Formula & Symmetry & System & Method & Substitutional energy [eV] \\
\hline
TiCuAl6 & P4/mmm & tungsten substitutional on titanium, sublattice concentration 1/4 & DFT (PBEsol) & 1.4 \\